Computed values

- RbNaLiSb in R3m: DFT-PBEsol (remark: without LO-TO splitting) ω_max(Γ) 299 1/cm
- LuCr2Si2 in I4/mmm, no. 139: DFT-HSE06 (remark: without LO-TO splitting) ω_max(Γ) 461 1/cm